Computed values

We ran r²SCAN+rVV10 on a film of hexagonal LaCu<sub>2</sub>(10-11) on hexagonal GaN(10-10) (remark: this method failed a lab check: work of separation) and found that its work of separation is 2.58 J/m2.
We ran r²SCAN+rVV10 on a film of hexagonal Dy(10-10) on orthorhombic ZrPtGe(100) and found that its work of separation is 3.39 J/m2, its minimum atom–atom distance between film and substrate is 2.70 angstrom and its contact potential difference is -1.53 eV.